crystal, system, theory, remark, "BE(O 1s) − BE(O 1s, O bonded to O in O3 gas) [eV]"
(101)-oriented α-cristobalite SiO2 with a single-silanol surface concentration of 4.9 × 10¹⁴ cm⁻², "O atom (in CH3AlClO3; bonded to O and C; accepting an H bond from O) of the adsorbed product of the step O-AlMeCl* + O3 → O-AlCl(CH2-OOOH)* (earlier: AlMe2Cl monomer binds at O-H and loses Me as CH4), coverage 0.61 per nm²", PBEsol ΔSCF on r²SCAN+rVV10 geometries, not checked against measurements; the product may have lower forms, -1.78